- Mo(110) with one threefold-site O atom per two top-layer Mo atoms (2×1 periodicity), F atom (bonded to 2 Mo of the surface; F-surface Mo 2.08 to 2.20 Å) of reacted NF3 (split into N (on Mo) and 3 × F (on Mo)), coverage 0.89 per nm²: r²SCAN on r²SCAN+rVV10 geometries (remark: other products may be lower) ground-state q_Bader(F) -0.69 e, Bader charge on core-ionised F, counting the hole's positive charge -0.03 e, screening electrons gained by the adsorbate with the core hole (Bader count, which overstates charge transfer) 0.42
- clean TiN(100), F atom (in C4F6; bonded to C; F-C 1.35 Å; one of 2 alike) of reacted octafluorocyclobutane (split into C4F6 (on Ti) and 2 × F (on Ti)), coverage 0.86 per nm²: r²SCAN on r²SCAN+rVV10 geometries (remark: other products may be lower; a charge-transfer final state, so the main line may lie higher) Bader charge on core-ionised F, counting the hole's positive charge -0.01 e, screening electrons gained by the adsorbate with the core hole (Bader count, which overstates charge transfer) 0.74
- clean AlN(10-10), F atom (bonded to W; F-W 1.87 Å) of intact adsorbed WF6, coverage 1.08 per nm²: r²SCAN on r²SCAN+rVV10 geometries (remark: partly dissociated, with a bond stretched by over 18%; at best metastable, as a reacted form is lower; less sure, as electrons probably drifted into a level that the hole pulls down) Bader charge on core-ionised F, counting the hole's positive charge 0.06 e, screening electrons gained by the adsorbate with the core hole (Bader count, which overstates charge transfer) 0.47
- (0001) face of beta-Si3N4 bearing 6.0 NH2 and 6.0 NH species per square nanometre, F atom (in F4H2NW; bonded to W) of the adsorbed product of the step N-WF5* + NH3 → N-WF4(NH2)* + HF (earlier: WF6 binds at N-H and loses F as HF), coverage 0.67 per nm²: r²SCAN on r²SCAN+rVV10 geometries (remark: the product may have lower forms) ground-state q_Bader(F) -0.69 e, Bader charge on core-ionised F, counting the hole's positive charge 0.03 e, screening electrons gained by the adsorbate with the core hole (Bader count, which overstates charge transfer) 0.34
- H-capped Si(111) with H bonded 1:1 to the top-layer Si atoms, F atom (bonded to Si of the surface) of reacted NF3 (split into F2N (on Si) and F (on Si)), coverage 0.87 per nm²: r²SCAN on r²SCAN+rVV10 geometries (remark: other products may be lower) ground-state q_Bader(F) -0.85 e, Bader charge on core-ionised F, counting the hole's positive charge -0.05 e, screening electrons gained by the adsorbate with the core hole (Bader count, which overstates charge transfer) 0.16
- bare α-Al2O3(0001), F atom (bonded to Mo; F-Mo 1.85 Å) of intact adsorbed MoF6, coverage 0.73 per nm²: r²SCAN on r²SCAN+rVV10 geometries (remark: partly dissociated, with a bond stretched by over 18%; at best metastable, as a reacted form is lower; a bond of the surface opens) ground-state q_Bader(F) -0.54 e
- adsorbate-free Rh(111), F atom (bonded to Ti) of intact adsorbed TiF4, coverage 1.01 per nm²: r²SCAN on r²SCAN+rVV10 geometries ground-state q_Bader(F) -0.62 e, Bader charge on core-ionised F, counting the hole's positive charge 0.03 e, screening electrons gained by the adsorbate with the core hole (Bader count, which overstates charge transfer) 0.62
- dried non-crystalline SiO2 with strained, surface-exposed Si and free OH at an areal density of 1.4 nm⁻², F atom (in F2Hf; bonded to Hf; one of 2 alike) of reacted HfF4 (split into F2Hf (on O) and 2 × F (on Si)), coverage 0.69 per nm²: r²SCAN on r²SCAN+rVV10 geometries (remark: one small patch, and a learned potential made the glass; the surface is metastable, as it has a lower form; other products may be lower) ground-state q_Bader(F) -0.69 e, Bader charge on core-ionised F, counting the hole's positive charge 0.06 e, screening electrons gained by the adsorbate with the core hole (Bader count, which overstates charge transfer) 0.24, highest minus lowest initial-state F 1s core-level shift (CLS) among like atoms 0.17 eV
- bare (-111) surface of monoclinic ZrO2, F atom (bonded to Zr of the surface) of reacted WF6 (split into F5W (on O and Zr) and F (on Zr)), coverage 0.75 per nm²: r²SCAN on r²SCAN+rVV10 geometries (remark: other products may be lower) ground-state q_Bader(F) -0.68 e, Bader charge on core-ionised F, counting the hole's positive charge 0.03 e, screening electrons gained by the adsorbate with the core hole (Bader count, which overstates charge transfer) 0.26
- pristine NiSi(010) in the Pnma setting with b as the smallest lattice parameter, F atom (bonded to C; one of 6 alike) of intact adsorbed hexafluoroacetylacetone (enol), coverage 0.89 per nm²: r²SCAN on r²SCAN+rVV10 geometries (remark: the thin slab distorts; the surface is metastable, as it has a lower form) ground-state q_Bader(F) -0.67 e, Bader charge on core-ionised F, counting the hole's positive charge 0.05 e, screening electrons gained by the adsorbate with the core hole (Bader count, which overstates charge transfer) 0.45, highest minus lowest initial-state F 1s core-level shift (CLS) among like atoms 0.39 eV
- amorphous HfO2 surface with OH at an areal density of 6.7 nm⁻², F atom (bonded to 2 Hf of the surface) of reacted XeF2 (split into Xe (with no bond to the surface) and 2 × F (on Hf)), coverage 0.84 per nm²: r²SCAN on r²SCAN+rVV10 geometries (remark: one small patch, and a learned potential made the glass; other products may be lower) ground-state q_Bader(F) -0.77 e, Bader charge on core-ionised F, counting the hole's positive charge -0.02 e, screening electrons gained by the adsorbate with the core hole (Bader count, which overstates charge transfer) 0.23
- trigonal Ta2N (space group P-31m), F bound to the N vacancy, the lowest of the inequivalent N sites, F next to 4 Ta and 2 N: r2SCAN Bader charge on F -0.85 e, fluorine atomic volume V from Bader partitioning 7.8 Å3
- excess fluorine atom in a-Ta2N, in one cell, at the highest saddle of the easiest endless path, with nearby atoms Ta 2.03, Ta 2.08, Ta 2.27, N 2.31 Å away: r2SCAN (remark: a learned potential made the glass) F Bader charge -0.84 e, approximate partial atomic volume of fluorine 10.1 Å3, largest displacement of any host atom (here Ta) 0.42 Å
- excess fluorine atom in a-WN, in one cell, at the most stable site, with nearby atoms W 2.05, W 2.10, N 2.38 Å away: r2SCAN (remark: a learned potential made the glass) F Bader charge -0.72 e, approximate partial atomic volume of fluorine 3.7 Å3, largest displacement of any host atom (here W) 0.51 Å
- excess fluorine atom in a-Ta4N5, in one cell, at the most stable site, with nearby atoms Ta 2.09, Ta 2.25, Ta 2.40 Å away: r2SCAN (remark: a most stable site has a host atom moved to another place, and a lower one may have been missed; a learned potential made the glass) F Bader charge -0.78 e, approximate partial atomic volume of fluorine 8.5 Å3, largest displacement of any host atom (here N) 2.12 Å
- cubic CaF2 (space group Fm-3m), Ca vacancy (V_Ca), charge -2: r2SCAN average Bader charge of 8 F atoms 2.6 Å from the defect center -0.83 e, average Bader charge of 8 Ca atoms 3.8 Å from the defect center 1.69 e
- bare a-InGaZnO4, F atom (bonded to C; one of 2 alike) of intact adsorbed CF2, coverage 0.86 per nm²: r²SCAN on r²SCAN+rVV10 geometries (remark: one small patch, and a learned potential made the glass; at best metastable, as a reacted form is lower; a bond of the surface opens) ground-state q_Bader(F) -0.67 e, Bader charge on core-ionised F, counting the hole's positive charge 0.04 e, screening electrons gained by the adsorbate with the core hole (Bader count, which overstates charge transfer) 0.35, highest minus lowest initial-state F 1s core-level shift (CLS) among like atoms 0.25 eV
- Ni3Al (space group Pm-3m), interstitial F, most stable site, F next to 1 Al and 3 Ni: r2SCAN (remark: run without spin, though r2SCAN would give the crystal moments) Bader charge on F -0.83 e, fluorine atomic volume V from Bader partitioning 7.8 Å3
- clean NiAl(110), F atom (bonded to Si; one of 2 alike) of intact adsorbed SiF2, coverage 1.08 per nm²: r²SCAN on r²SCAN+rVV10 geometries ground-state q_Bader(F) -0.86 e, Bader charge on core-ionised F, counting the hole's positive charge -0.08 e, screening electrons gained by the adsorbate with the core hole (Bader count, which overstates charge transfer) 0.83
- adsorbate-free Ru(0001), F atom (bonded to 3 Ru of the surface; one of 3 alike) of reacted ClF3 (split into Cl (on Ru) and 3 × F (on Ru)), coverage 0.99 per nm²: r²SCAN on r²SCAN+rVV10 geometries (remark: other products may be lower) ground-state q_Bader(F) -0.65 e, Bader charge on core-ionised F, counting the hole's positive charge -0.05 e, screening electrons gained by the adsorbate with the core hole (Bader count, which overstates charge transfer) 0.43, highest minus lowest initial-state F 1s core-level shift (CLS) among like atoms 0.06 eV
- Ir(111) slab with a p(2×2) array of O adatoms in threefold fcc positions (¼ monolayer), F atom (bonded to Ir of the surface) of reacted CF2 (split into CF (on Ir and O) and F (on Ir)), coverage 0.98 per nm²: r²SCAN on r²SCAN+rVV10 geometries (remark: other products may be lower) ground-state q_Bader(F) -0.58 e, Bader charge on core-ionised F, counting the hole's positive charge 0.01 e, screening electrons gained by the adsorbate with the core hole (Bader count, which overstates charge transfer) 0.47
- HfN (space group Fm-3m), F migration by the interstitial mechanism, at the highest saddle for diffusion in three dimensions, F next to 2 Hf and 2 N: r2SCAN Bader charge on F -0.80 e, fluorine atomic volume V from Bader partitioning 7.8 Å3
- fluorinated wurtzite ZnO(10-10), with 11.9 F per nm², surface F atom (bonded to Hf of the adsorbate; level with the adsorbate-free surface's top heavy atom) beside reacted HfCl4 (split into Cl3Hf (on F, O and Zn) and Cl (on Zn)), coverage 0.75 per nm²: r²SCAN on r²SCAN+rVV10 geometries (remark: the surface is metastable, as it has a lower form; other products may be lower) ground-state q_Bader(F) -0.73 e, Bader charge on core-ionised F, counting the hole's positive charge 0.00 e
- clean RuAl(110), F atom (in F3S; bonded to S; one of 3 alike) of reacted SF6 (split into F3S (on Ru), 2 × F (on Al and Ru) and F (on Al)), coverage 1.00 per nm²: r²SCAN on r²SCAN+rVV10 geometries (remark: other products may be lower) ground-state q_Bader(F) -0.66 e, Bader charge on core-ionised F, counting the hole's positive charge 0.01 e, screening electrons gained by the adsorbate with the core hole (Bader count, which overstates charge transfer) 0.78, highest minus lowest initial-state F 1s core-level shift (CLS) among like atoms 0.14 eV
- excess fluorine atom in a-Ti35Si22N43, in one cell, at the most stable site, with nearby atoms Ti 1.99, Ti 2.10, N 2.69 Å away: r2SCAN (remark: a learned potential made the glass) F Bader charge -0.80 e, approximate partial atomic volume of fluorine 3.7 Å3, largest displacement of any host atom (here Si) 0.70 Å
- bare C54-TiSi2(001), F atom (bonded to Ti of the surface) of reacted octafluorocyclobutane (split into F (on Ti), C4F5 (on Ti) and 2 × F (on Si and Ti)), coverage 0.64 per nm²: r²SCAN on r²SCAN+rVV10 geometries (remark: the thin slab distorts; the surface is metastable, as it has a lower form; other products may be lower) ground-state q_Bader(F) -0.66 e, Bader charge on core-ionised F, counting the hole's positive charge 0.00 e, screening electrons gained by the adsorbate with the core hole (Bader count, which overstates charge transfer) 0.39
- hexagonal TaSi2 (space group P6222), interstitial F (F_i), most stable site, F next to 1 Si and 2 Ta: r2SCAN Bader charge on F -0.96 e, fluorine atomic volume V from Bader partitioning 8.2 Å3
- adsorbate-free W(110), F atom (bonded to 3 W of the surface) of reacted MoF6 (split into F4Mo (on W) and 2 × F (on W)), coverage 0.88 per nm²: r²SCAN on r²SCAN+rVV10 geometries (remark: other products may be lower) ground-state q_Bader(F) -0.75 e, Bader charge on core-ionised F, counting the hole's positive charge -0.09 e, screening electrons gained by the adsorbate with the core hole (Bader count, which overstates charge transfer) 0.39
- MoSi2 (space group I4/mmm), F on Si's site at the stacking fault on (110), with a shift of 1/4[1-11]: r2SCAN Bader charge of F at the site nearest the fault plane -0.88 e, d_min(F–X) at the site nearest the fault plane, X = any neighboring atom 1.88 Å, net atomic charge of F from Bader analysis, far from the fault -0.78 e, shortest bond length of F in the bulk-like region away from the fault 2.151 Å, ΔV_rel at a site remote from the fault plane 1.4 Å3
- gaseous hexafluoroacetylacetone (enol) (Hhfac), F atom (bonded to C; F-C 1.34 Å; one of 3 alike), isolated molecule: r²SCAN on r²SCAN+rVV10 geometries ground-state q_Bader(F) -0.65 e, Bader charge on core-ionised F, counting the hole's positive charge 0.08 e, highest minus lowest initial-state F 1s core-level shift (CLS) among like atoms 0.12 eV
- bare Co(0001), F atom (bonded to Mo; F-Mo 1.83 Å; one of 2 alike) of intact adsorbed MoF6, coverage 1.19 per nm²: r²SCAN on r²SCAN+rVV10 geometries (remark: at best metastable, as a reacted form is lower; a charge-transfer final state, so the main line may lie higher) Bader charge on core-ionised F, counting the hole's positive charge 0.03 e, screening electrons gained by the adsorbate with the core hole (Bader count, which overstates charge transfer) 0.87
- cubic IrAl (space group Pm-3m), F bound to the Al vacancy, F next to 8 Ir and 6 Al: r2SCAN (remark: the real crystal is probably full of vacancies, unlike this ideal one) Bader charge on F -0.73 e, fluorine atomic volume V from Bader partitioning 9.2 Å3